DFT results

Ba4Sr2Te3S3 in Cm, No. 8 / revTPSS (remark: doubtful: it includes the strain energy of another functional's geometry) / formation energy referenced to the P-3m1 phases of Ba2SrS3 and Ba2SrTe3 57.65 meV/atom